formula; space group; system; method; remark; E_vac − E_VBM [eV]
CaSeO3; P21/c; (001)-oriented surface, terminated by O over Ca, from the bulk band edges; r²SCAN; -; 6.0
Cu4Ga3AlSe8; P1; (112)-oriented surface, terminated by Cu2Ga2Se4 over Cu2GaAlSe4, from the bulk band edges; HSE; -; 5.7
In7AlAs8; F-43m; (110) surface, ending in As over In4As2, from the bulk band edges; r²SCAN+rVV10; -; 5.1
AgSb2F12; P-1; (001)-oriented surface, terminated by F over F and SbF, from the bulk band edges; r²SCAN+rVV10; The electron affinity lies outside the usual range, so it may be wrong; 10.3
K2CuCl4·2H2O; P42/mnm; (101) surface, ending in H over Cl, from the bulk band edges; r²SCAN; -; 5.8
Ca3As4; Fdd2; (101)-oriented surface, terminated by As over As and Ca, from the bulk band edges; r²SCAN+rVV10; -; 4.3
GaAl3Sb4; P-43m; (110) surface, ending in Al2Sb2 over GaAlSb2, from the bulk band edges; HSE; -; 5.1
X2-Y2SiO5; C2/c; (10-1)-oriented surface, terminated by O over O and Y, from the bulk band edges; r²SCAN; -; 7.3
SrSi6N8; Imm2; (010)-oriented surface, terminated by 2 N over N, from the bulk band edges; r²SCAN; -; 6.1
Hg2P3Cl; C2/c; (110)-oriented surface, terminated by P over Hg, from the bulk band edges; r²SCAN; -; 5.7
Ba3SiO; Pnma; (001) surface, ending in 2 Ba over Ba, from the bulk band edges; HSE; -; 1.8
CaReO4Cl·2H2O; Cmcm; (110)-oriented surface, terminated by O over Cl, from the bulk band edges; r²SCAN; -; 7.8
HgCdSe2; Cm; (010)-oriented surface, terminated by HgCdSe2 over HgCdSe2, from the bulk band edges; HSE; -; 6.0
ScInO3; Pnma; (121)-oriented surface, terminated by O over 3 O, from the bulk band edges; HSE; -; 7.4
Ir3Si7; Im-3m; (211)-oriented surface, terminated by 2 Si over Ir3Si3, from the bulk band edges; r²SCAN; -; 4.6
AlGeTe3; P-31m; (0001)-oriented surface, terminated by 3 Te over Ge, from the bulk band edges; HSE; -; 5.7
Cu2Ga2TeS3; C2; (20-1)-oriented surface, terminated by Cu over S, from the bulk band edges; HSE; -; 5.7
Ba3Ir(CN)3; P63/m; (11-20) surface, ending in N (out of BaN) over Ba, N, C, Ba (out of BaN) and BaCN, from the bulk band edges; r²SCAN; -; 2.0
emplectite (BiCuS2); -; (100)-oriented surface, terminated by S over S and Bi2Cu2, from the bulk band edges; HSE; -; 4.4
Ag2SiS3; P21/c; (010)-oriented surface, terminated by Ag over S, a half-occupied layer of S, S, Si and Ag, from the bulk band edges; r²SCAN; -; 5.9
TlTmS2; R-3m; (10-110) surface, ending in S over TlTm, from the bulk band edges; r²SCAN+rVV10; 4f levels left out; 4.8
CdZnSe2; I-42d; (110)-oriented surface, terminated by Se over CdZn, from the bulk band edges; HSE; -; 6.3
ZrSeS2; P21/m; (101)-oriented surface, terminated by S over Se, from the bulk band edges; HSE; -; 5.7
AgTiF6; P-1; (10-1)-oriented surface, terminated by a half-occupied layer of Ag over F, from the bulk band edges; HSE; -; 10.1
YRuO4; P21/c; (10-1)-oriented surface, terminated by Y over RuO, from the bulk band edges; r²SCAN; -; 5.3
SrCu2(SeO3)2Cl2; P21; (001) surface, ending in Cu over SeO2Cl, from the bulk band edges; HSE; -; 8.0
antiperovskite Ca3BiN; -; (210)-oriented surface, terminated by a half-occupied layer of CaBi over Ca2N, from the bulk band edges; r²SCAN; -; 3.1
YTi2O5; Pmmn; (021) surface, ending in O (out of TiO) over O, Ti (out of TiO) and O, from the bulk band edges; HSE; -; 5.4
LaCu7O12; Im-3; (211)-oriented surface, terminated by O over O and O, from the bulk band edges; r²SCAN; -; 7.2
Sr2InIrO6 double perovskite; -; (001)-oriented surface, terminated by 2 O over InIr, from the bulk band edges; HSE; -; 5.2
BaCaCuO3; C2/m; (11-1)-oriented surface, terminated by Ba over O, from the bulk band edges; r²SCAN; -; 3.2
BaSe3; P-421m; (100) surface, ending in Se over BaSe, from the bulk band edges; HSE; -; 6.0